First-principles data

Q: What does ωB97X-D3(BJ) give for the exchange reaction Nb(CH$_3$)$_2$F$_3$(g) + Al(CH$_3$)$_3$(g) → Nb(CH$_3$)$_3$F$_2$(g) + Al(CH$_3$)$_2$F(g)?
A: The reaction entropy at 298 K and 1 bar is 8.2 J/(mol K) and the zero-point contribution to the reaction enthalpy is -0.7 kJ/mol.

Q: What does HSE06 on r²SCAN geometries give for a Zn atom (neighbours O at 1.91, 1.96, 1.98 and 2.19 Å; nearest metal Zn at 2.87 Å; 4.74 Å from the defect) at an O vacancy holding one H (charge 0; as H on metal; the missing O was bonded to 1 Ga and 3 Zn; nearest metals Zn at 1.6 Å, Ga at 1.9 Å, Zn at 2.3 Å, Zn at 2.3 Å and Ga at 3.2 Å) in a-Ga-Zn-O (cation ratio Ga:Zn = 1:5) (remark: not checked against measurements; a learned potential made the glass; it may ionize in a larger cell; the isotropic part lacks core polarization; this form is never the stable one in HSE06)?
A: The isotropic ⁶⁷Zn hyperfine coupling is 11.1 MHz, the principal ⁶⁷Zn hyperfine value (smallest in size) is 10.6 MHz, the principal ⁶⁷Zn hyperfine value (middle in size) is 11.2 MHz and the principal ⁶⁷Zn hyperfine value (largest in size) is 11.6 MHz.

Q: What does transition-state theory on RPBE with r²SCAN+rVV10's prefactor give for a single Al adatom on the Cu(110) surface (remark: the same calculation in r2SCAN+rVV10 missed its lab check on barriers)?
A: The rate per path of hopping in the easiest direction (25 °C) is 8.6e+08 s⁻¹, the rate per path of hopping in the easiest direction (100 °C) is 4.6e+09 s⁻¹, the rate per path of hopping in the easiest direction (250 °C) is 3.1e+10 s⁻¹ and the rate per path of hopping in the easiest direction (400 °C) is 8.9e+10 s⁻¹.

Q: What does PBEsol on rescaled r²SCAN geometries give for the Mn-H pair (Mn on Ir's site and interstitial H) in Ir [Fm-3m] (108-site supercell) (remark: not checked against measurements)?
A: The binding energy (of the most stable configuration found, positive if they attract) is 0.162 eV.